{"formula": "WSi₂O₆", "sg": "C2/c", "xc": "r²SCAN+U", "site moments (W) [μB]": 0.91}
{"formula": "TbSb₂O₄Cl", "sg": "P4/mmm", "xc": "DFT (r2SCAN)", "nearest neighbours (Sb–O) [Å]": 2.16, "nearest neighbours (Tb–O) [Å]": 2.36, "nearest neighbours (Sb–Cl) [Å]": 3.31}